Relaxed structures from a DFT study of these cases:
- an O vacancy with added Cl near the interface of SiO2 on Si3N4
- an O vacancy near the interface of SiO2 on Si3N4

They can include metastable forms and reference structures, such as a clean host or a free molecule. Learned potentials proposed many of the starting structures, and made any amorphous part.

A periodic cell (ClH11N81O74Si97, charge +1), relaxed in r2SCAN:
264
Lattice="11.3 0 0 0 11.3 0 0.0291 0.0511 25.4063" pbc="T T T"
O 6.297 10.154 0.135
Si 6.865 8.634 0.239
N 1.791 6.478 0.334
Si 3.207 9.744 0.308
O 10.502 10.594 0.318
O 9.004 5.896 0.36
N 10.714 7.872 0.421
Si 9.628 2.261 0.681
O 4.987 5.934 0.786
N 4.18 8.376 0.81
O 11.08 2.956 0.937
N 1.668 9.276 0.874
Si 1.15 2.023 1.051
Si 6.121 4.812 1.073
N 3.77 11.159 1.089
N 8.297 3.105 1.28
Si 3.476 3.837 1.316
Si 5.505 10.923 1.28
Si 10.009 6.62 1.4
N 6.262 1.05 1.615
O 2.554 2.546 1.665
N 5.086 3.524 1.719
N 9.261 0.877 1.824
N 6.624 7.975 1.826
Si 10.618 11.132 1.879
N 11.206 5.513 1.994
Si 1.527 6.138 1.956
Si 7.772 1.603 2.069
N 0.676 0.888 2.214
N 2.719 4.972 2.335
N 7.108 5.293 2.423
Si 5.026 8.425 2.368
Si 1.299 9.197 2.571
Si 5.516 2.17 2.721
Si 8.035 3.902 2.79
N 5.202 10.063 2.8
Si 7.394 6.934 2.944
N 9.15 7.112 2.895
H 10.265 9.058 2.94
N 10.977 9.777 2.856
Si 3.754 11.027 2.882
N 1.476 7.547 3.073
N 7.075 2.558 3.41
Si 10.982 4.615 3.441
H 3.626 6.887 3.464
N 2.381 10.185 3.511
N 4.303 1.274 3.633
N 0.882 3.429 3.74
N 9.493 3.847 3.725
N 4.401 7.491 3.687
Si 0.709 1.699 3.824
Si 2.386 4.247 3.847
H 9.716 1.838 4.065
N 10.466 1.285 4.449
Si 9.659 6.717 4.529
N 11.163 5.995 4.639
N 6.829 7.38 4.583
N 2.417 5.671 4.738
Si 1.341 6.92 4.718
N 1.954 1.142 4.911
N 3.435 3.525 4.996
Si 3.522 1.862 5.103
N 8.442 5.546 5.117
Si 1.892 10.715 5.092
H 7.416 2.455 5.193
Si 5.244 7.208 5.151
Si 9.035 4.009 5.442
N 0.327 10.401 5.675
Si 10.284 0.303 5.771
Si 7.789 6.835 5.921
N 9.27 7.77 5.854
N 8.065 2.7 5.954
Si 3.311 4.986 5.96
N 4.869 5.667 6.026
N 1.85 7.698 6.216
N 3.07 10.142 6.242
H 10.872 4.973 6.342
N 8.923 10.674 6.272
H 5.557 10.67 6.422
N 10.189 4.282 6.638
N 5.064 8.272 6.558
N 4.173 1.53 6.69
Si 3.353 8.521 6.792
Si 9.296 9.075 6.894
Si 4.283 11.126 6.966
N 10.737 0.85 7.31
N 2.287 5.168 7.383
Si 5.794 5.269 7.433
N 7.009 6.549 7.405
Si 0.361 10.636 7.376
Si 7.469 2.489 7.54
N 6.063 3.54 7.653
Si 1.829 6.792 7.741
Si 7.986 10.894 7.739
Si 6.332 8.131 7.843
N 7.699 9.16 7.757
N 6.803 0.867 7.921
N 10.765 9.285 7.964
Si 4.677 2.544 8.085
N 1.63 0.202 8.162
Si 10.258 3.797 8.232
N 0.592 3.157 8.277
N 3.164 7.694 8.332
Si 0.532 1.494 8.4
N 8.925 2.724 8.504
Si 1.964 4.059 8.635
N 4.223 10.839 8.705
N 3.269 3.078 8.892
N 4.905 5.537 8.858
N 0.594 6.949 8.962
Si 5.673 0.37 9.234
N 8.891 11.174 9.181
Si 0.243 8.602 9.309
Si 4.295 7.012 9.438
Si 2.604 10.964 9.437
N 5.621 8.139 9.467
Si 9.401 1.478 9.581
N 10.229 4.848 9.592
H 5.291 4.986 9.617
N 5.107 1.854 9.72
N 1.705 9.55 9.899
N 11.087 1.284 9.975
H 9.355 4.871 10.097
N 1.712 4.814 10.183
Si 0.252 5.728 10.21
N 6.482 10.647 10.303
Si 3.58 2.296 10.421
N 2.418 0.986 10.696
Si 8.072 11.175 10.665
Si 5.899 9.133 10.822
N 10.909 8.68 10.909
N 8.428 1.58 10.983
N 3.857 6.5 11.042
H 8.802 7.036 11.043
Si 0.659 0.907 11.367
Si 2.933 5.013 11.362
Si 1.176 9.202 11.478
N 3.688 3.47 11.727
Si 9.977 7.527 11.772
N 11.172 6.243 11.855
O 7.056 8.737 11.936
N 4.477 9.185 11.92
N 8.772 10.748 12.211
Si 3.758 7.63 12.329
N 0.917 10.684 12.296
N 2.036 8.021 12.439
Si 9.104 1.172 12.471
N 10.783 1.645 12.597
O 2.246 5.41 12.801
O 5.621 4.756 12.927
Si 1.154 6.6 12.95
Si 7.536 9.915 13.001
N 6.192 11.067 13.029
Si 4.567 3.536 13.256
N 9.604 8.166 13.325
Si 4.796 10.17 13.293
H 10.17 8.985 13.516
O 5.507 2.265 13.572
Cl 3.297 0.393 13.743
O 8.124 1.613 13.713
N 4.664 7.059 13.757
Si 6.023 5.965 13.923
O 7.469 6.753 13.914
Si 1.328 10.721 13.905
Si 6.583 1.155 13.974
O 1.292 2.954 14.138
Si 0.03 1.962 14.162
O 0.834 6.854 14.536
O 3.641 3.688 14.634
Si 8.432 7.928 14.553
O 0.548 0.505 14.738
O 1.476 9.4 14.728
N 7.6 9.441 14.666
N 4.87 9.548 14.885
O 10.282 2.449 15.264
O 6.187 5.159 15.329
Si 4.528 7.911 15.25
Si 2.268 3.24 15.42
O 6.408 0.532 15.476
Si 1.515 7.968 15.507
Si 6.321 10.194 15.655
O 3.056 7.646 15.839
O 9.149 7.758 15.983
O 2.393 1.804 16.226
O 5.652 7.409 16.324
O 1.504 4.305 16.427
Si 6.336 5.966 16.722
Si 10.232 2.084 16.849
O 10.516 5.771 16.825
O 0.811 8.199 16.922
O 8.729 1.621 17.126
O 6.138 9.951 17.247
O 0.045 1.003 17.279
O 7.835 6.087 17.324
Si 9.319 6.768 17.255
Si 1.648 0.891 17.405
Si 0.234 4.67 17.437
O 1.918 10.568 17.483
O 10.595 3.39 17.697
O 5.455 5.152 17.757
Si 1.193 9.242 18.132
O 4.653 2.808 18.351
Si 7.955 1.805 18.53
O 7.251 3.263 18.59
Si 5.817 10.779 18.624
O 4.359 0.172 18.738
O 6.822 0.708 18.658
O 2.241 1.584 18.74
Si 5.774 3.919 18.742
O 9.674 7.48 18.676
O 11.059 9.696 18.73
O 0.678 5.174 18.889
Si 3.814 1.656 19.129
O 2.084 8.41 19.217
Si 9.959 8.831 19.558
O 9.043 1.484 19.669
O 8.534 9.554 19.761
O 6.015 9.856 19.94
O 5.713 4.615 20.187
O 3.83 6.566 20.217
Si 0.76 4.993 20.504
Si 2.509 7.481 20.506
O 3.934 2.121 20.667
O 1.855 3.821 20.709
Si 7.359 9.847 20.859
O 1.319 6.457 20.971
Si 4.828 5.616 21.1
O 10.597 8.741 21.055
Si 8.969 0.997 21.215
O 10.662 4.553 21.256
Si 3.136 3.246 21.515
O 7.662 11.337 21.471
O 10.237 0.064 21.575
O 2.899 8.478 21.729
O 8.959 2.422 21.987
O 3.986 4.547 21.989
O 5.796 6.538 21.978
O 7.262 8.722 22.015
Si 10.834 9.966 22.13
Si 10.04 3.56 22.431
O 1.114 10.273 22.351
O 2.65 2.448 22.805
Si 6.808 7.41 22.881
O 11.276 2.68 22.968
Si 2.186 9.226 22.964
O 8.095 6.501 23.276
O 10.118 9.479 23.489
Si 1.392 2.932 23.669
O 9.325 4.333 23.668
O 1.44 4.615 23.733
O 1.268 8.162 23.783
O 3.666 6.553 23.992
O 3.213 9.85 24.062
Si 8.33 5.366 24.426
N 6.102 7.794 24.391
Si 2.529 5.506 24.565
H 9.539 1.825 24.716
O 1.483 1.874 24.895
O 6.914 4.776 25.008
Si 4.691 7.175 25.127
Si 9.954 9.276 25.08
O 3.346 4.242 25.174
O 8.437 8.889 25.346
Si 1.069 7.998 25.375

A periodic cell (ClH11N81O74Si97, charge -1), relaxed in r2SCAN:
264
Lattice="11.3 0 0 0 11.3 0 0.0291 0.0511 25.4063" pbc="T T T"
O 6.288 10.156 0.129
Si 6.857 8.635 0.234
N 1.779 6.469 0.338
Si 3.197 9.737 0.293
O 10.49 10.596 0.31
O 9.012 5.881 0.353
N 10.703 7.869 0.419
Si 9.615 2.265 0.679
O 4.988 5.933 0.779
N 4.173 8.374 0.801
O 11.07 2.959 0.924
N 1.658 9.271 0.862
Si 1.138 2.026 1.054
Si 6.119 4.81 1.074
N 3.759 11.156 1.072
N 8.291 3.114 1.288
Si 3.467 3.841 1.329
Si 5.492 10.927 1.273
Si 9.998 6.621 1.405
N 6.252 1.054 1.61
O 2.542 2.55 1.666
N 5.079 3.526 1.72
N 9.243 0.876 1.807
N 6.614 7.979 1.819
Si 10.604 11.137 1.875
N 11.194 5.517 2.001
Si 1.516 6.141 1.965
Si 7.761 1.611 2.071
N 0.659 0.893 2.209
N 2.708 4.975 2.34
N 7.101 5.298 2.421
Si 5.015 8.428 2.366
Si 1.29 9.202 2.565
Si 5.505 2.171 2.724
Si 8.027 3.909 2.804
N 10.965 9.778 2.839
N 5.188 10.069 2.788
N 9.137 7.126 2.889
H 10.252 9.061 2.936
Si 3.738 11.035 2.877
Si 7.38 6.942 2.951
N 1.465 7.555 3.069
N 7.063 2.561 3.407
Si 10.966 4.635 3.461
H 3.605 6.902 3.464
N 2.365 10.198 3.497
N 4.288 1.283 3.626
N 0.863 3.441 3.739
N 9.477 3.865 3.741
N 4.39 7.497 3.678
Si 0.688 1.708 3.827
Si 2.368 4.26 3.859
H 9.709 1.9 4.101
N 10.44 1.287 4.426
Si 9.644 6.747 4.537
N 11.145 6.019 4.638
N 6.808 7.401 4.574
N 2.396 5.686 4.738
Si 1.327 6.941 4.731
N 1.942 1.154 4.891
N 3.415 3.543 5.001
Si 3.504 1.879 5.109
N 8.423 5.581 5.105
Si 1.874 10.726 5.093
H 7.401 2.485 5.209
Si 5.223 7.226 5.159
Si 9.016 4.05 5.469
N 0.307 10.416 5.657
Si 10.264 0.323 5.771
N 9.255 7.804 5.85
Si 7.771 6.872 5.923
N 8.052 2.737 5.961
Si 3.282 5.011 5.98
N 4.846 5.685 6.023
N 1.831 7.724 6.214
N 3.063 10.16 6.219
N 8.904 10.697 6.268
H 10.83 5.04 6.394
H 5.537 10.702 6.383
N 5.048 8.296 6.546
N 4.155 1.555 6.679
N 10.152 4.34 6.671
Si 3.338 8.544 6.8
Si 9.287 9.106 6.912
Si 4.272 11.15 6.957
N 10.734 0.885 7.284
N 2.251 5.202 7.388
Si 5.774 5.294 7.441
N 6.988 6.574 7.394
Si 0.343 10.663 7.37
Si 7.455 2.512 7.555
N 6.046 3.568 7.645
N 7.681 9.184 7.743
Si 7.965 10.928 7.748
Si 1.798 6.827 7.761
N 6.772 0.897 7.894
Si 6.313 8.159 7.856
N 10.758 9.313 7.965
N 1.62 0.226 8.127
Si 4.656 2.575 8.089
N 0.577 3.185 8.275
Si 10.244 3.822 8.266
N 3.147 7.719 8.328
Si 0.516 1.516 8.409
N 8.911 2.747 8.505
Si 1.936 4.099 8.663
N 4.205 10.863 8.676
N 3.257 3.132 8.884
N 4.883 5.571 8.854
N 0.572 6.994 8.974
Si 5.649 0.389 9.226
N 8.853 11.218 9.174
Si 0.244 8.657 9.346
N 5.596 8.171 9.449
Si 2.584 11.002 9.427
Si 4.276 7.043 9.459
Si 9.383 1.504 9.607
N 10.222 4.871 9.617
H 5.231 4.996 9.613
N 5.078 1.878 9.698
N 1.704 9.599 9.912
N 11.069 1.291 9.956
H 9.325 4.98 10.069
N 1.688 4.858 10.206
Si 0.223 5.786 10.252
N 6.459 10.674 10.276
Si 3.551 2.321 10.417
N 2.384 1.03 10.623
Si 8.036 11.217 10.682
H 8.898 7.106 10.826
Si 5.906 9.153 10.831
N 10.921 8.748 10.922
N 8.42 1.623 11
N 3.841 6.525 11.055
Si 0.64 0.895 11.372
Si 2.912 5.041 11.407
Si 1.177 9.294 11.529
N 3.679 3.485 11.723
Si 9.911 7.638 11.763
O 7.108 8.688 11.819
N 11.131 6.334 11.877
N 4.518 9.199 11.91
N 8.821 10.763 12.131
Si 3.763 7.689 12.334
N 0.894 10.751 12.326
N 2.047 8.075 12.433
Si 9.155 1.156 12.471
N 10.817 1.685 12.56
O 2.193 5.453 12.825
O 5.582 4.761 12.935
Si 1.133 6.69 12.949
Si 7.796 9.69 12.985
N 6.362 10.959 13.024
Si 4.626 3.46 13.233
N 9.301 8.303 13.189
Si 4.841 10.265 13.264
Cl 3.457 0.461 13.449
O 5.683 2.275 13.475
O 8.218 1.586 13.733
N 4.629 7.082 13.769
Si 6.678 1.081 13.914
Si 5.934 5.944 13.967
O 7.408 6.638 14.03
H 10.044 9.584 14.009
Si 0.203 1.755 14.126
O 1.376 2.869 14.099
Si 0.579 10.797 14.054
O 0.765 7.04 14.503
Si 8.413 7.847 14.537
O 10.364 10.403 14.483
O 3.719 3.577 14.629
N 7.576 9.336 14.71
O 1.527 9.66 14.762
N 4.86 9.6 14.867
O 10.441 2.263 15.241
Si 4.49 7.987 15.234
Si 2.334 3.131 15.377
O 6.001 5.141 15.394
Si 1.483 8.187 15.432
O 6.462 0.529 15.451
Si 6.337 10.185 15.591
O 3 7.76 15.791
O 9.293 7.605 15.873
O 2.426 1.68 16.18
O 1.574 4.204 16.405
O 5.562 7.433 16.36
Si 6.275 6.007 16.728
Si 10.334 1.916 16.801
O 10.495 5.591 16.861
O 0.787 8.243 16.89
O 8.808 1.554 17.12
O 0.122 0.784 17.193
Si 9.347 6.686 17.188
O 6.167 9.961 17.213
O 7.812 6.115 17.261
Si 1.727 0.79 17.382
Si 0.293 4.534 17.406
O 2.037 10.494 17.596
O 10.759 3.188 17.691
O 5.498 5.21 17.87
Si 1.223 9.186 18.138
O 4.695 2.824 18.372
Si 8.009 1.784 18.494
O 7.305 3.25 18.554
O 9.704 7.429 18.616
Si 5.853 10.776 18.57
O 4.405 0.185 18.719
O 6.869 0.701 18.672
O 2.274 1.581 18.697
Si 5.836 3.917 18.754
O 11.111 9.651 18.794
O 0.717 5.074 18.867
Si 3.842 1.653 19.103
O 2.094 8.301 19.21
Si 9.973 8.76 19.526
O 9.078 1.48 19.668
O 8.548 9.492 19.731
O 6.028 9.844 19.898
O 5.781 4.537 20.245
O 3.853 6.485 20.229
Si 0.765 4.921 20.475
Si 2.523 7.395 20.495
O 3.936 2.075 20.663
O 1.849 3.749 20.735
Si 7.367 9.809 20.81
O 1.329 6.376 20.964
Si 4.859 5.547 21.111
O 10.556 8.66 21.06
Si 8.987 0.955 21.192
O 10.657 4.498 21.234
O 7.685 11.29 21.446
Si 3.146 3.192 21.518
O 10.252 11.315 21.553
O 2.904 8.395 21.729
O 8.969 2.364 22.004
O 3.997 4.49 21.998
O 5.798 6.489 22.005
O 7.246 8.692 21.983
Si 10.827 9.904 22.098
O 1.113 10.202 22.305
Si 10.037 3.523 22.421
O 2.66 2.412 22.824
Si 6.806 7.396 22.872
Si 2.184 9.169 22.942
O 11.279 2.662 22.979
O 8.101 6.502 23.283
O 10.127 9.46 23.484
O 9.311 4.317 23.644
Si 1.398 2.915 23.67
O 1.444 4.597 23.736
O 1.26 8.126 23.78
O 3.659 6.544 23.995
O 3.199 9.819 24.044
Si 8.333 5.355 24.42
N 6.098 7.794 24.382
Si 2.523 5.498 24.571
H 9.515 1.839 24.712
O 1.48 1.863 24.903
O 6.913 4.771 25.005
Si 4.688 7.174 25.121
Si 9.95 9.274 25.074
O 3.345 4.241 25.183
O 8.428 8.893 25.336
Si 1.059 7.988 25.374

A periodic cell (ClH11N81O74Si97, charge -1), relaxed in r2SCAN:
264
Lattice="11.3 0 0 0 11.3 0 0.0291 0.0511 25.4063" pbc="T T T"
O 6.295 10.15 0.132
Si 6.862 8.629 0.236
N 1.788 6.472 0.335
Si 3.203 9.736 0.3
O 10.497 10.591 0.311
O 9.004 5.893 0.352
N 10.709 7.867 0.417
Si 9.622 2.259 0.678
O 4.99 5.931 0.782
N 4.178 8.371 0.807
O 11.076 2.953 0.926
N 1.664 9.27 0.868
Si 1.145 2.019 1.044
Si 6.122 4.808 1.073
N 3.768 11.152 1.079
N 8.296 3.106 1.283
Si 3.473 3.834 1.314
Si 5.501 10.92 1.276
Si 10.005 6.616 1.402
N 6.26 1.048 1.608
O 2.552 2.539 1.651
N 5.084 3.52 1.713
N 9.254 0.872 1.813
N 6.623 7.971 1.822
Si 10.614 11.13 1.875
N 11.201 5.509 1.993
Si 1.523 6.135 1.958
Si 7.769 1.604 2.069
N 0.67 0.886 2.205
N 2.713 4.964 2.329
N 7.107 5.291 2.421
Si 5.024 8.42 2.37
Si 1.298 9.193 2.569
Si 5.512 2.166 2.719
Si 8.034 3.901 2.799
N 10.974 9.772 2.842
N 5.199 10.062 2.792
N 9.148 7.111 2.892
H 10.26 9.058 2.946
Si 3.748 11.026 2.88
Si 7.392 6.933 2.95
N 1.475 7.544 3.069
N 7.07 2.555 3.405
Si 10.979 4.617 3.449
H 3.62 6.893 3.471
N 2.377 10.186 3.501
N 4.3 1.273 3.623
N 0.878 3.426 3.732
N 9.49 3.847 3.73
N 4.405 7.488 3.684
Si 0.704 1.694 3.827
Si 2.384 4.244 3.848
H 9.72 1.861 4.099
N 10.462 1.272 4.442
Si 9.659 6.722 4.536
N 11.163 5.997 4.632
N 6.827 7.382 4.578
N 2.419 5.67 4.729
Si 1.345 6.921 4.726
N 1.957 1.139 4.895
N 3.434 3.525 4.988
Si 3.521 1.862 5.107
N 8.44 5.553 5.112
Si 1.891 10.711 5.098
H 7.412 2.459 5.213
Si 5.243 7.209 5.161
Si 9.034 4.018 5.458
N 0.327 10.397 5.667
Si 10.288 0.304 5.785
N 9.271 7.777 5.849
Si 7.789 6.846 5.926
N 8.071 2.705 5.959
Si 3.308 4.988 5.965
N 4.871 5.662 6.019
N 1.853 7.699 6.21
N 3.083 10.137 6.219
N 8.926 10.672 6.271
H 10.865 4.987 6.373
H 5.557 10.678 6.389
N 10.185 4.289 6.65
N 5.069 8.275 6.553
N 4.18 1.531 6.675
Si 3.357 8.522 6.799
Si 9.306 9.078 6.91
Si 4.29 11.125 6.958
N 10.75 0.85 7.309
N 2.28 5.168 7.372
Si 5.795 5.267 7.439
N 7.007 6.551 7.399
Si 0.361 10.629 7.381
Si 7.48 2.482 7.556
N 6.072 3.541 7.645
Si 1.825 6.793 7.75
N 7.702 9.158 7.747
Si 7.991 10.898 7.75
N 6.8 0.865 7.902
Si 6.333 8.136 7.863
N 10.771 9.275 7.962
N 1.639 0.189 8.139
Si 4.684 2.544 8.088
Si 10.272 3.78 8.247
N 0.606 3.144 8.262
N 3.169 7.689 8.323
Si 0.541 1.479 8.433
N 8.936 2.71 8.508
Si 1.968 4.058 8.638
N 4.224 10.83 8.679
N 3.283 3.09 8.878
N 4.904 5.545 8.853
N 0.591 6.948 8.951
Si 5.668 0.359 9.228
N 8.886 11.178 9.181
Si 0.251 8.605 9.337
Si 2.597 10.96 9.441
Si 4.296 7.018 9.454
N 5.618 8.146 9.465
Si 9.413 1.471 9.614
N 10.245 4.839 9.588
H 5.26 4.975 9.613
N 5.107 1.849 9.7
N 1.701 9.551 9.901
N 11.094 1.277 9.988
H 9.376 4.863 10.103
N 1.727 4.824 10.172
Si 0.26 5.732 10.22
N 6.479 10.639 10.281
Si 3.573 2.282 10.417
N 2.415 0.988 10.634
Si 8.061 11.173 10.673
Si 5.88 9.139 10.848
H 8.837 7.016 10.944
N 10.907 8.668 10.91
N 8.432 1.574 11
N 3.863 6.512 11.046
Si 0.646 0.843 11.422
Si 2.944 5.017 11.371
Si 1.163 9.257 11.517
N 3.699 3.464 11.707
N 11.169 6.233 11.847
Si 9.956 7.518 11.764
O 7.057 8.72 11.914
N 4.473 9.212 11.911
N 8.768 10.724 12.182
Si 3.739 7.675 12.326
N 0.879 10.702 12.323
N 2.021 8.011 12.402
Si 9.127 1.135 12.49
N 10.781 1.645 12.605
O 2.237 5.404 12.793
O 5.567 4.79 12.913
Si 1.152 6.609 12.944
Si 7.548 9.884 12.999
N 6.226 11.05 13.022
Si 4.584 3.512 13.246
N 9.529 8.109 13.287
Si 4.718 10.294 13.283
Cl 3.363 0.467 13.529
O 5.632 2.336 13.557
H 10.161 8.966 13.611
O 8.164 1.573 13.736
N 4.617 7.09 13.761
Si 5.944 5.978 13.935
Si 6.608 1.138 13.957
O 7.401 6.72 13.958
Si 0.254 10.356 14.035
O 1.289 2.983 14.122
Si 0.085 1.91 14.167
O 0.838 6.866 14.526
Si 8.407 7.897 14.524
O 3.659 3.664 14.62
O 0.638 0.515 14.738
N 7.58 9.409 14.66
O 1.523 9.464 14.705
N 4.848 9.591 14.87
Si 4.485 7.97 15.241
O 10.325 2.466 15.26
O 6.073 5.16 15.347
Si 2.276 3.227 15.388
O 6.422 0.534 15.471
Si 1.503 8.052 15.453
Si 6.307 10.192 15.61
O 3.033 7.676 15.856
O 9.138 7.731 15.959
O 2.415 1.817 16.226
O 5.61 7.439 16.327
O 1.517 4.298 16.42
Si 6.285 5.997 16.71
Si 10.26 2.069 16.821
O 10.485 5.734 16.827
O 0.794 8.184 16.906
O 8.748 1.626 17.119
Si 9.293 6.749 17.22
O 6.158 9.957 17.225
Si 1.655 0.865 17.345
O 0.046 0.974 17.287
O 7.798 6.085 17.302
Si 0.239 4.651 17.406
O 1.931 10.55 17.503
O 10.625 3.36 17.708
O 5.446 5.19 17.799
Si 1.187 9.221 18.094
O 4.657 2.819 18.35
Si 7.965 1.81 18.506
O 7.254 3.267 18.583
Si 5.829 10.782 18.582
O 4.375 0.178 18.718
O 6.839 0.709 18.668
O 2.239 1.562 18.706
Si 5.78 3.928 18.732
O 9.645 7.46 18.66
O 11.062 9.674 18.735
O 0.674 5.173 18.87
Si 3.803 1.652 19.089
O 2.07 8.391 19.212
Si 9.952 8.806 19.529
O 9.041 1.495 19.67
O 8.536 9.548 19.754
O 6.012 9.859 19.914
O 5.721 4.591 20.203
O 3.827 6.551 20.214
Si 0.745 4.983 20.473
Si 2.497 7.464 20.483
O 3.911 2.107 20.643
O 1.826 3.801 20.706
Si 7.35 9.841 20.83
O 1.316 6.435 20.968
O 10.571 8.717 21.047
Si 4.821 5.597 21.09
Si 8.962 0.986 21.2
O 10.647 4.545 21.244
Si 3.119 3.23 21.489
O 7.659 11.323 21.467
O 10.23 0.053 21.574
O 2.891 8.451 21.724
O 8.953 2.404 21.997
O 3.964 4.533 21.976
O 5.78 6.518 21.988
O 7.239 8.714 21.995
Si 10.819 9.944 22.108
O 1.101 10.248 22.34
Si 10.031 3.552 22.416
O 2.642 2.442 22.795
Si 6.795 7.407 22.867
O 11.268 2.68 22.968
Si 2.176 9.204 22.95
O 8.087 6.503 23.273
O 10.115 9.467 23.482
Si 1.388 2.928 23.658
O 9.316 4.332 23.654
O 1.435 4.609 23.739
O 1.262 8.145 23.781
O 3.663 6.549 23.993
O 3.202 9.835 24.054
Si 8.327 5.366 24.418
N 6.098 7.792 24.386
Si 2.527 5.502 24.564
H 9.526 1.83 24.711
O 1.478 1.871 24.887
O 6.913 4.773 25.005
Si 4.69 7.172 25.124
Si 9.953 9.271 25.073
O 3.351 4.241 25.171
O 8.434 8.887 25.342
Si 1.065 7.991 25.374
